Computed values

BiInGa$_{2}$O$_{6}$ in R3, no. 146, sheared by +3.6% between the [1$\bar{1}$00] and [0001] axes / DFT (PBE) (remark: doubtful) / harmonic mean of the directional hole effective masses: 2.146 mₑ
CsAgPb$_{2}$Br$_{6}$ in P4/mmm, no. 123 / PBE+D3 / harmonic mean of the directional hole effective masses: 0.342 mₑ
cesium sodium yttrium chloride (Cs$_{2}$NaYCl$_{6}$) in Fm$\bar{3}$m, no. 225 / DFT (PBEsol) (remark: doubtful) / harmonic mean of the directional hole effective masses: 1.734 mₑ
ordered PbSe$_{0.4}$Te$_{0.6}$ in C2/m, no. 12, -1% isotropic strain within the (001) plane / DFT (r2SCAN) (remark: doubtful) / harmonic mean of the directional hole effective masses: 0.112 mₑ
ScCu$_{2}$InO$_{4}$ in C2/m, no. 12 / LDA+U (remark: doubtful) / harmonic mean of the directional hole effective masses: 2.916 mₑ
ordered ZnS$_{0.75}$Te$_{0.25}$ in Cm, no. 8, -3% isotropic strain within the (001) plane / GLLB-SC (remark: doubtful) / harmonic mean of the directional hole effective masses: 0.368 mₑ
GeHf$_{3}$O$_{8}$ in C2, no. 5, sheared by +1.12% between the [001] and [010] axes / DFT (PBEsol) (remark: doubtful) / harmonic mean of the directional hole effective masses: 1.902 mₑ
NaLaZr$_{2}$O$_{6}$ in I$\bar{4}$2m, no. 121 / DFT (PBEsol) / harmonic mean of the directional hole effective masses: 1.248 mₑ
wurtzite BP in P63mc, -1% biaxial strain in the (0001) plane / SCAN / harmonic mean of the directional hole effective masses: 0.358 mₑ / strain energy E$_{s}$: 3.772 meV/atom / average of the two in-plane principal stresses (tension taken as positive): -5.218 GPa
InGaAlN$_{3}$ in Imm2, no. 44 / DFT (r2SCAN) / harmonic mean of the directional hole effective masses: 0.434 mₑ
AlB3N3P in Pmm2, at 4.5 GPa / PBE+D3(BJ) (remark: doubtful) / harmonic mean of the directional hole effective masses: 0.455 mₑ
SiGe in R-3m / PW91 / harmonic mean of the directional hole effective masses: 0.082 mₑ